{"formula": "fluorite-type PtAl₂", "sg": "Fm-3m, #225", "case": "silver on the aluminum site, 1 in 16", "xc": "rev-vdW-DF2", "N(E) within ~0.4 eV of E_F [states/eV per atom]": 0.394}